Simulation summary

dissociation of adsorbed (CH₃)₂NNH₂ into adsorbed CH₃N(CH₂)NH₂ and H on Cl-precovered Ir(111) (7.8 Cl atoms per nm²), 1.03 nm² cell
functional: harmonic transition-state theory on rev-vdW-DF2
remark: this method missed its lab check on clean surfaces' barriers; the search may have missed a lower arrangement of the layer; may be too fast, as any rise to the separated fragments isn't counted
log10(k$_{f}$/s⁻¹) at 200 °C: 5.3
log10(k$_{f}$/s⁻¹) at 300 °C: 6.6
log10(k$_{f}$/s⁻¹) at 400 °C: 7.6

reaction MoH2Cp2* → MoH2(cyclo[CCHCHCHCH])(Cp)* + H* on Mo(110) precovered with 11.4 O per nm², 1.75 nm² surface supercell
functional: harmonic transition-state theory on RPBE//rev-vdW-DF2
remark: an adsorbate's ring lies on the surface, and has nearly left its metal; the layer has a lower arrangement that the search missed; the barrier may be far too high, as the path may not begin at the reactant's lowest pose; may be too fast, as any rise to the separated fragments isn't counted; the reactant is unbound in this method, so this means little
log10(k$_{f}$/s⁻¹) at 200 °C: 5.8
log10(k$_{f}$/s⁻¹) at 300 °C: 7.1
log10(k$_{f}$/s⁻¹) at 400 °C: 8.0

splitting of the adsorbed acetylacetonate complex RhO(acac) into surface-bound Rh(acac) and O species on Rh(100), acac: acetylacetonate
functional: harmonic transition-state theory on optB88-vdW//rev-vdW-DF2
remark: the same calculation in rev-vdW-DF2 missed its lab check on barriers
log10(k$_{f}$/s⁻¹) at 200 °C: 6.9
log10(k$_{f}$/s⁻¹) at 300 °C: 8.0
log10(k$_{f}$/s⁻¹) at 400 °C: 8.7
base-10 logarithm of the per-site reverse rate constant in s⁻¹ at 300 °C and unit coverages: 8.1

NH$_{3}$* → NH$_{2}$* + H* on Ru(0001) precovered with 5.9 C$_{2}$H$_{5}$/nm², 1.02 nm² surface supercell
functional: harmonic transition-state theory on r2SCAN+rVV10//rev-vdW-DF2
remark: the same calculation in rev-vdW-DF2 missed its lab check on clean surfaces' barriers
log10(k$_{f}$/s⁻¹) at 200 °C: 2.2
log10(k$_{f}$/s⁻¹) at 300 °C: 4.1
log10(k$_{f}$/s⁻¹) at 400 °C: 5.5
base-10 logarithm of the per-site reverse rate constant in s⁻¹ at 300 °C and unit coverages: 2.1
log10 of the reactive uptake coefficient at 300 °C, excluding site blocking by the layer: -7.3